At the AFQMC on the volume (with the RPA's size correction) level, tetragonal Zn2SiSe4 (I-42m) shows a volume by AFQMC of 23.64 Å³ per atom, a correction by AFQMC to the volume of -1.5 % and a bulk modulus by AFQMC of 47 GPa.